First-principles data

## NaLaSiO₄ [Pnma, orthorhombic]
hybrid DFT (HSE06) results
calculated Eg (direct): 6.06 eV

## BaIn₂Te₄ [Cccm, orthorhombic]
DD-r²SCANH with spin-orbit coupling results
Eg^dir − Eg (DD-r2SCANH): 0.27 eV